DFT results

## cubic gallium antimonide (GaSb) (F-43m), interstitial Cu at the core of the 90° Shockley partial dislocation with Ga core atoms, Burgers vector 1/6⟨112⟩, line along ⟨110⟩, glide plane (111), core structure: glide set, with the double-period reconstruction, one defect per 17.3 Å of line
HSE06 on r2SCAN geometries results
remark: the same calculation in r2SCAN missed its lab check in Si; includes the potential of a charged line, which depends on the cell; an electronic state is unsure
binding energy to the dislocation (positive if they attract, charge +1): 0.73 eV

## cubic gallium phosphide (GaP) (F-43m), Li interstitial at the P-core Lomer dislocation, Burgers vector 1/2⟨110⟩, line along ⟨110⟩, glide plane (001), core structure: 5/7 ring, one defect per 15.4 Å of line
r2SCAN meta-GGA results
remark: this method missed its lab check in Si; may be much too strong, as the cell's other dislocations add to the shear; the core shifts or is rebuilt, so it depends on the defects' spacing; includes the potential of a charged line, which depends on the cell; the crystal between the cell's cores is strongly sheared
binding energy to the dislocation (positive if they attract, charge +1): -0.07 eV

## SiC (P63mc), Ge on Si's site at the Si core of the basal 90° Shockley partial, 4H polytype, Burgers vector 1/3⟨1-100⟩, line along ⟨11-20⟩, glide plane (0001), core structure: glide set, with the double-period reconstruction, one defect per 12.3 Å of line
r2SCAN meta-GGA results
remark: this method missed its lab check in Si
binding energy to the dislocation (positive if they attract, charge 0): 0.28 eV

## cubic Si (Fd-3m), As replacing Si at a full screw dislocation, Burgers vector 1/2⟨110⟩, line along ⟨110⟩, core structure: glide set, reconstructed with a double period, one defect per 15.4 Å of line
r2SCAN meta-GGA results
remark: this method missed its lab check
binding energy to the dislocation (positive if they attract, Fermi level 0.21 eV above the valence band): 0.09 eV
binding energy to the dislocation (positive if they attract, Fermi level 0.57 eV above the valence band): 0.25 eV

## cubic gallium arsenide (GaAs) (F-43m), carbon replacing gallium at the arsenic core of the Lomer edge dislocation, Burgers vector 1/2⟨110⟩, line along ⟨110⟩, glide plane (001), core structure: 5/7 ring, one defect per 16.0 Å of line
dielectric-dependent r2SCAN hybrid on r2SCAN geometries results
remark: the same calculation in r2SCAN missed its lab check in Si; includes the potential of a charged line, which depends on the cell; the crystal between the cell's cores is strongly sheared
binding energy to the dislocation (positive if they attract, charge +1): 1.17 eV

## cubic indium phosphide (InP) (F-43m), P-site Si in the core of the 90° P-core Shockley partial, Burgers vector 1/6⟨112⟩, line along ⟨110⟩, glide plane (111), core structure: glide set, with the double-period reconstruction, one defect per 16.7 Å of line
HSE06 on r2SCAN geometries results
remark: the same calculation in r2SCAN missed its lab check in Si; includes the potential of a charged line, which depends on the cell
binding energy to the dislocation (positive if they attract, charge -1): 1.11 eV

## hexagonal gallium nitride (GaN) (P63mc), P_N at the perfect basal screw dislocation, Burgers vector 1/3⟨11-20⟩, line along ⟨11-20⟩, core structure: shuffle set, in the middle of a six-membered ring, one defect per 12.7 Å of line
HSE06 on r2SCAN geometries results
remark: the same calculation in r2SCAN missed its lab check in Si
binding energy to the dislocation (positive if they attract, charge 0): 1.11 eV

## cubic Ge (Fd-3m), substitutional Ag on the Ge site at the 90° Shockley partial dislocation, Burgers vector 1/6⟨112⟩, line along ⟨110⟩, glide plane (111), core structure: glide set, with the single-period reconstruction, one defect per 16.1 Å of line
r2SCAN meta-GGA results
remark: this method missed its lab check in Si
binding energy to the dislocation (positive if they attract, Fermi level 0.02 eV above the valence band): 1.33 eV
binding energy to the dislocation (positive if they attract, Fermi level 0.25 eV above the valence band): 1.36 eV